- RuHCl(CO)3 adsorbed on Al/Ru-terminated RuAl(110): rev-vdW-DF2 longest intra-adsorbate Ru-C bond length 2.49 angstrom, longest intra-adsorbate C-O bond length 1.24 angstrom, adsorbate Ru–O bond length 2.26 angstrom, adsorbate Ru–Cl bond length 2.57 angstrom, adsorbate Ru–H bond length 1.61 angstrom